GaMn3Sc2 [R-3m], pressurized to 5 GPa / DFT (r2SCAN) / calculated energy gap 0.00 eV
TeAsI [C2/m] / r2SCAN+D3(BJ) / effective mass of electrons 0.25 m₀
Zn8S6TeSe [Pm] / Stillinger-Weber (force field) / Hill shear modulus 32.02 GPa / isotropic Young's modulus in the Voigt–Reuss–Hill (VRH) scheme 84.82 GPa / Voigt-Reuss-Hill Poisson ratio ν_VRH 0.324 / isotropic aggregate VP 5.251 km/s / transverse acoustic velocity vT in polycrystalline form 2.678 km/s / Debye temperature from elastic constants 321.6 K
Al2In3PSb4 [C2] / DFT (PBEsol) / effective mass of electrons 0.04 m₀
Ti2Hf3C2N3 [R3m] / MACE-MPA-0 (machine-learned potential) (remark: without LO-TO splitting) / top zone-centre optical mode 564 1/cm
W3Ge [Pm-3n] / DFT (PBEsol) / calculated energy gap 0.00 eV
rock-salt ZnO [Fm-3m], -0.5% uniaxial strain along [111] / mBJ / effective mass of electrons 0.30 m₀ [lab value: unstrained ZnO (phase not stated): electron mass = 0.27 m_e (4 K)]
TlAu6La2 [P-3m1] / PET-MAD-S 1.6 (machine-learned potential) / bulk modulus B0 85 GPa
GaSeF [C2/m] / SCAN+rVV10 / ΔHf -1.51 eV atom⁻¹
Cu3PdMg4 [P4/mmm] / LAK / density of states within about 0.2 eV of the Fermi energy 0.300 states/eV per atom
Zn6CdSe7 [R3m], (0001) biaxial strain, ε = +0.75% / hybrid DFT (HSE06) / effective mass of electrons 0.13 m₀
CaPdGa [P21/c] / HISS / volume 21.1 Å^3/atom
C14H14N4O6 [P-1], +1.5% uniaxial strain along [100] / r2SCAN+D3(BJ) / lowest q = 0 optical phonon frequency ν_opt (minus sign if imaginary) 46.30 1/cm
InAlPAs [P3m1] / hybrid DFT (HSE06) / calculated Eg^dir 1.599 eV
NiB4 [R-3m], under biaxial strain of +1.6% in the (0001) plane, other dimensions fixed / PET-OMat-S (machine-learned potential) / strain energy per atom 5.781 meV per atom / average of the two in-plane principal stresses (tension taken as positive) 7.746 GPa
TaHfBa2O6 [P4/mmm] / DFT (PBEsol) / density of states within about 0.2 eV of the Fermi energy 0.226 states/eV per atom